DFT-PBEsol run on V₂MoMn(110) [Fm-3m], 10.4 Å film finished: mean distance to the nearest neighbour = 2.471 Å, distance between the film's outermost nuclei = 8.386 Å, shortest distance between two atoms = 2.412 Å